Simulation summary

- KTlCl$_{2}$ (P4/mmm): WC (remark: doubtful: it includes the strain energy of another functional's geometry) energy of mixing from KCl and TlCl in the Fm-3m structure -7.685 meV/atom